DFT results

Crystal; System; Method; Remark; Result
SiH3(NiPr2) adsorbed on the clean GaAs(110) surface; coverage 0.74 per nm², intact; r2SCAN+rVV10; this method missed its lab check; binding energy to the surface (negative if bound) -0.83 eV
CH2CF2 adsorbed on Ir(100); -; rev-vdW-DF2; this method missed its lab check; "ΔE_ads (negative for stable adsorption) -1.66 eV; ΔE_form with CH4, HF and H2 gases as the energy reference 2.07 eV"
HCl* on Cl-precovered Ru(0001), 5.9 Cl nm⁻²; 1.02 nm² cell; RPBE//rev-vdW-DF2; the same calculation in rev-vdW-DF2 missed its lab check on clean surfaces; ΔE_ads (negative for stable adsorption) 0.02 eV
Si3H8* on Si-terminated tetragonal MoSi2(112) with F* preadsorbed at 14.5 nm⁻²; 1.24 nm² cell; optB88-vdW//rev-vdW-DF2; "the same calculation in rev-vdW-DF2 missed its lab check on clean surfaces; the surface itself rearranges; the layer rearranges into a lower form than its reference; may include a further rebuilding of the surface"; "ΔE_ads (negative for stable adsorption) -0.78 eV; adsorption energy penalty vs. the clean surface (positive = weaker binding) -0.14 eV"